Computed values

## CaBiO2Cl in P21/m, (010) surface, 10.2 Å film
HSE06 results
VBM depth below vacuum: 6.14 eV

## trigonal CsLiTeCl₆(11-20) in No. 149, slab thickness = 6.6 Å
HSE06 results
VBM depth below vacuum: 7.31 eV

## ScZrTaO6 in P42nm, (100) surface, 4.8 Å film
HSE06 results
VBM depth below vacuum: 8.82 eV

## tetragonal CdHg₂ZnS₄(100) in No. 121, slab thickness = 8.6 Å
PBEsol results
VBM depth below vacuum: 6.22 eV

## rutile HfO₂(001), slab thickness = 8.0 Å
HSE06@PBE results
VBM depth below vacuum: 6.44 eV

## orthorhombic Hf₂SSe₃ in No. 31, isolated sheet, number of layers: 3
HISS results
remark: doubtful
VBM depth below vacuum: 6.41 eV

## CaMnCl₄, isolated sheet
HISS results
VBM depth below vacuum: 8.69 eV

## monoclinic TlInF₃(010) in No. 12, slab thickness = 4.4 Å
HISS results
VBM depth below vacuum: 7.50 eV

## MgCdSSe in Cm, (010) surface, 4.2 Å film
r2SCAN+D4 results
VBM depth below vacuum: 6.51 eV

## monoclinic MgHgS₂(010) in No. 8, slab thickness = 7.6 Å
PBEsol results
VBM depth below vacuum: 5.94 eV

## monoclinic In₆P₅As(100) in No. 5, slab thickness = 18.8 Å
HSE06 results
VBM depth below vacuum: 5.52 eV

## orthorhombic NaHF₂(001) in No. 58, slab thickness = 5.2 Å
SCAN results
VBM depth below vacuum: 8.24 eV